{"compound": "an intermediate of the gas-phase silylation Ir(acac)(cod) + SiHCl3 → Ir(SiCl3)(cod) + Hacac", "system": "singlet, whose only reacting bonds are the old Ir-O and the new Ir-Si; Hacac: acetylacetone (enol), acac: acetylacetonate, cod: 1,5-cyclooctadiene", "method": "ωB97X-D3(BJ)", "S_rel (298 K, 1 bar, separated reactants as zero) [J/(mol K)]": -183.1, "internuclear distance R(Ir–H) of the additional bond between the two reactant fragments [Å]": 1.57, "Mayer bond index of the additional Ir–H bond joining the two reactants": 0.85, "total Hirshfeld charge of the reactant 1 fragment [e]": 0.23}
{"compound": "the product complex of the gas-phase ligand exchange WBr5 + Al(CH3)2Cl → WBr4Cl + Al(CH3)2Br", "system": "doublet", "method": "ωB97X-D3(BJ)", "S_rel (298 K, 1 bar, separated reactants as zero) [J/(mol K)]": -194.0, "internuclear distance R(Br–Al) of the additional bond between the two reactant fragments [Å]": 2.45, "Mayer bond index of the additional Br–Al bond joining the two reactants": 0.58, "total Hirshfeld charge of the reactant 1 fragment [e]": 0.05, "total spin population on the atoms of the first reactant": 1.00}